We ran transition-state theory on r2SCAN+rVV10 (no better than guessing on published processes) on the initial uptake of tricarbonyl(trimethylenemethane)ruthenium with no inhibitor on bare Ru(0001) versus amorphous Si3N4 with 4.3 F and 4.3 NH per nm² (precursor at 10 Pa) (remark: this method missed its lab check on sticking probabilities; first steps on ideal surfaces, not a film's selectivity; one patch of a glass that a learned potential made; the limits are for a further step that takes 1 s or no time; the slab has a lower form; this approach missed its lab check on selectivity; uptake on Ru(0001) may be too high; uptake on fluorinated Si3N4 may be too low) and found that its lower limit of log10 of the uptake rate on Ru(0001) over that on fluorinated Si3N4 (250 °C) is 12.9, its lower limit of log10 of the uptake rate on Ru(0001) over that on fluorinated Si3N4 (350 °C) is 11.6, its upper limit of log10 of the uptake rate on Ru(0001) over that on fluorinated Si3N4 (250 °C) is 15.1 and its upper limit of log10 of the uptake rate on Ru(0001) over that on fluorinated Si3N4 (350 °C) is 14.3.